DFT results

When the reaction W-O + HF → W-F + H-O of one molecule with one W-O bond in glassy WO3 (3-bond average, typical sites) is calculated with PBE0-D3(BJ) on r2SCAN+rVV10 geometries (remark: barely checked against measurements; a learned potential made the glass; its cells are open ones, with large voids; probably about 0.2 eV too low, to judge by coupled cluster on molecules; the search is unsure in glasses with a metal; at some sites the attacked bond doesn't fully break), the transition-state energy (relative to the free gas and the empty glass) is 0.74 eV.

When the reaction C=C + HBr → C(Br)-CH of one molecule with one C=C bond in hydrogen-containing amorphous carbon (36 at.% H, cell formula C96H54) (at one 1.35 Å bond picked for a low transition state, with the attacked C bonded to 1 H and 2 C, and the double bond's other C to 1 H and 2 C at angles of 118° and 125° to the bond) is calculated with rev-vdW-DF2 on r2SCAN+rVV10 geometries (remark: barely checked against measurements; the glass is a bond-switching model; probably about 0.2 eV too low, to judge by coupled cluster on molecules; the highest of 2 saddles), the transition-state energy (relative to the free gas and the empty glass) is 0.44 eV.

When the reaction Ge-Se + HCl → Ge-Cl + H-Se of one molecule with one Ge-Se bond in glassy GeSe2 (attack on Ge bonded to 4 Se, cleaving one 2.4 Å bond to Se that bridges 2 Ge at 79°, site chosen for low product energy) is calculated with rev-vdW-DF2 on r2SCAN+rVV10 geometries (remark: barely checked against measurements; a learned potential made the glass; probably about 0.2 eV too low, to judge by coupled cluster on molecules; the highest of 3 saddles), the transition-state energy (relative to the free gas and the empty glass) is 0.33 eV and the activation barrier (from the molecule's lowest state beside the bond) is 0.76 eV.

We ran PBE0-D3(BJ) on r2SCAN+rVV10 geometries on the reaction Si-C + HCl → Si-Cl + H-C of one molecule with one Si-C bond in Si40C44H60 model of a-SiC:H at 42 at% H (one Si–C bond (1.9 Å, chosen for a low saddle-point energy), Si under attack 4-fold coordinated by C, leaving C 4-fold by Si at 84°, 104° and 136° to the bond) (remark: barely checked against measurements; the glass is a bond-switching model; probably about 0.2 eV too low, to judge by coupled cluster on molecules; the highest of 2 saddles) and found that its transition-state energy (relative to the free gas and the empty glass) is 0.46 eV and its activation barrier (from the molecule's lowest state beside the bond) is 0.71 eV.